Calculated properties

Compound; Symmetry; System; Theory; Remark; Result
tetragonal CaNiRuGe2; I-4m2; neutral N_i defect, supercell of 25 atoms; HSE; -; D(E) averaged from about 0.4 eV below to about 0.4 eV above E_F 0.269 states/eV per atom
hexagonal CrRu3(0001) surface; P6_3/mmc; film thickness 10.6 Å; r²SCAN+rVV10; doubtful: the cells may be in different spin or electronic states, so their differences needn't come from the stated change; electron work function 4.8 eV